{"formula": "monoclinic hafnium dioxide", "case": "O-site C complexed with a H interstitial, O site in a shell of 3 Hf, mean radius 2.08 Å, charge states +3 and +2 with net moments of 0 μB and 1 μB respectively, the +3 state being metastable", "xc": "DD-r²SCAN", "remark": "it has rearranged away from the named sites; one charge is never the lowest (negative U); from an extrapolated curve; such values missed their lab check", "structural relaxation energy of the q = +2 state from the atomic positions of the q = +3 state [eV]": 4.18}
{"formula": "bare CoSi2(111), ending in a Si-Co-Si trilayer", "case": "N atom (in C6H18N3Si; bonded to 2 C and Si) of reacted SiH(NMe2)3 (split into C6H18N3Si (on Co and Si) and H (on Co)), coverage 0.91 per nm²", "xc": "PBEsol ΔSCF on r²SCAN+rVV10 geometries", "remark": "its lab check passed, but had no case like this; other products may be lower; the hole is probably overscreened in this small cell", "binding energy Eb of the nitrogen 1s level with respect to the Fermi energy after calibration to one experimental line [eV]": 399.11}
{"formula": "polar orthorhombic ZrO2 (space group 29) with cation-site Lu at 6.25% and compensating O vacancies on 1.56% of the O sublattice", "case": "(111)-oriented film, ε = +2% (biaxial), one Zr30Lu2O63 special quasirandom structure, monodomain, x1 along the long cell axis, x3 along P referenced to fluorite", "xc": "PBEsol", "remark": "not checked against measurements", "stiffness matrix element C44 [GPa]": 69, "stiffness matrix element C55 [GPa]": 50, "stiffness matrix element C66 [GPa]": 86}
{"formula": "rutile phase of TiO2", "case": "(101) thin film with in-plane lattice fixed to that of RhO2, P21/c structure, axes as in undistorted rutile", "xc": "LDA", "remark": "not checked against measurements", "length of lattice vector a [Å]": 4.574, "length of lattice vector b [Å]": 4.428, "c [Å]": 2.930, "V per formula unit [Å³]": 29.67, "max(abs(α − 90°), abs(β − 90°), abs(γ − 90°)) [°]": 1.1}
{"formula": "Si(001)/SiO2/HfO2 structure with aluminum incorporated in the gate dielectric", "case": "Si dangling bond (backed by three Si) (charge 0; spin moment 1 μB; 0.7 Å into the Si from the Si/SiO2 interface at the channel's upper face; nearest its centre are Si at 0.0 Å, Si at 2.3 Å and Si at 2.3 Å) in a stack", "xc": "PBEsol on HSE06 geometries", "remark": "atoms' shifts narrowly missed their lab check; one small model of the interface", "defect-induced initial-state Si 2p core-level shift for one atom 0.0 Å from the defect center [eV]": 0.27, "defect-induced ΔEB(Si 2p) (initial state, averaged over 2 atoms 2.3 Å from the defect center) [eV]": 0.09, "defect-induced initial-state Si 2p core-level shift for one atom 2.4 Å from the defect center [eV]": 0.00, "defect-induced initial-state O 1s core-level shift for one atom 3.3 Å from the defect center [eV]": -0.03, "defect-induced initial-state Si 2p core-level shift for one atom 3.4 Å from the defect center [eV]": 0.06, "defect-induced initial-state Si 2p core-level shift for one atom 3.5 Å from the defect center [eV]": 0.03}
{"formula": "gas-phase reaction P(OEt)3 → PH(OEt)2 + MeCHO", "xc": "transition-state theory on ωB97M-V//PBE0-D3(BJ)", "remark": "not checked against measurements", "log10[k∞(200 °C)/s⁻¹]": -16.4, "log10[k∞(300 °C)/s⁻¹]": -11.2, "log10[k∞(400 °C)/s⁻¹]": -7.6}
{"formula": "gaseous PtO", "case": "name: platinum monoxide", "xc": "ωB97M-V//ωB97X-D3(BJ)", "remark": "may be wrong, to judge by measurements", "adiabatic ionization potential [eV]": 9.63}
{"formula": "gold", "sg": "Fm-3m", "case": "Sb_Au at the ISF on the (111) plane", "xc": "RPBE on rescaled r²SCAN geometries (VASP)", "remark": "not checked against measurements", "E_seg at the site nearest the fault plane, negative for binding [eV]": -0.088}
{"formula": "anatase TiO2", "sg": "I41/amd", "case": "Cu on Ti's site, charge +1, spin 2, about Cs symmetry, nucleus: O with 2 Ti at 1.89 to 1.96 Å and 1 Cu at 1.95 Å, 1.95 Å from the atom with the most spin, mean of 2 alike", "xc": "r²SCAN on HSE06 geometries", "remark": "a lower, rearranged state exists; in a test radical the isotropic part was over 25% off the all-electron value", "a_iso(¹⁷O) [MHz]": -20.0, "¹⁷O dipolar hyperfine coupling T (A∥ = a_iso + 2T) [MHz]": -5.78}
{"formula": "platinum", "sg": "Fm-3m", "case": "under (110)[001] shear, all other stress components relaxed", "xc": "r²SCAN", "remark": "a lower, probably false magnetic state was set aside; past the first instability in r2SCAN", "strain energy at 7% shear strain [meV atom⁻¹]": 11.6, "strain energy at 10.5% shear strain [meV atom⁻¹]": 24.5, "strain energy at 12.2% shear strain [meV atom⁻¹]": 32.1, "strain energy at 13.1% shear strain [meV atom⁻¹]": 36.1, "strain energy at 14% shear strain [meV atom⁻¹]": 40.1, "strain energy at 15.8% shear strain [meV atom⁻¹]": 48.0}
{"formula": "β-Ga2O3", "sg": "C2/m", "case": "interstitial O, charge +1, spin 1/2, about C1 symmetry, nucleus: Ga with 4 O at 1.79 to 2.05 Å, 2.39 Å from the atom with the most spin", "xc": "PBEsol on HSE06 geometries", "e²qQ/h for ⁶⁹Ga [MHz]": 72.7, "spin density integrated over the atom's Voronoi cell [electrons]": -0.001}
{"formula": "surface reaction CH3CHCHCH* → CH3CCHCH* + H* on the Si-terminated PtSi(011) surface (axes b < a < c)", "xc": "rev-vdW-DF2", "remark": "the barrier may be too low, as DFT didn't follow the whole path", "dTS(C-H), breaking bond [Å]": 1.82, "rigid-slab imaginary frequency at the first-order saddle point, given as a positive number [cm^-1]": 599, "net Bader charge on the adsorbate in the activated complex [e]": -1.23, "ZPE(TS) − ZPE(reactant state) [eV]": -0.15}
{"formula": "bare TiN(100)", "case": "reaction C6H6 → C6H5* + H* (by C-H scission, with the H going to the surface's N), 1.16 nm² cell", "xc": "optB88-vdW//r²SCAN+rVV10", "remark": "r2SCAN+rVV10 missed its lab check on barriers; its electronic state is in doubt", "activation barrier relative to the adsorbed state [eV]": 1.63, "ΔETS (vs. separated reactants) [eV]": 0.86}
{"formula": "Ti3Pd5", "sg": "P4/mmm", "case": "DFT-r2SCAN optimised crystal structure", "xc": "LAK + Boltzmann transport with a constant mean free path", "remark": "not checked against measurements; the lattice has imaginary phonons at 295 K in one or more functionals", "transverse orbital magnetoresistance ratio averaged over three axes for field times mean free path of 100 T nm [%]": 2.1, "transverse orbital magnetoresistance ratio averaged over three axes for field times mean free path of 1000 T nm [%]": 53, "longitudinal orbital MR (three-axis average, field × mean free path = 100 T nm) [%]": 0.68, "longitudinal orbital MR (three-axis average, field × mean free path = 1000 T nm) [%]": 11}
{"formula": "asymmetric 48.9° grain boundary (1 -4 0)/(-10 -2 7) (Σ51) in L12 Al3Lu", "xc": "r²SCAN + Landauer transport", "remark": "this method missed its lab check on pure metals' clean boundaries; a form of nearly equal energy has another resistance", "specific resistance [fΩ m²]": 1.95, "mean probability of electron backscattering into the (1 -4 0) grain for incidence from that grain [%]": 53.1, "mean probability of electron backscattering into the (-10 -2 7) grain for incidence from that grain [%]": 52.3, "areal Landauer conductance [×10¹⁵ S/m²]": 0.2700}
{"formula": "h-boron nitride", "case": "H interstitial, at the measured lattice, charge 0, spin 1/2, about C3v symmetry, nucleus: B with 1 H at 1.37 Å and 3 N at 1.48 Å, 1.37 Å from the atom with the most spin", "xc": "HSE06", "remark": "this charge is never the stable one", "nuclear quadrupole coupling constant of ¹¹B [MHz]": 1.94, "EFG asymmetry parameter η": 0.00, "spin density integrated over the atom's Voronoi cell [electrons]": 0.023, "PAW-sphere s spin population of the atom [electrons]": -0.003, "p-orbital spin population in the atom's PAW sphere [electrons]": 0.035}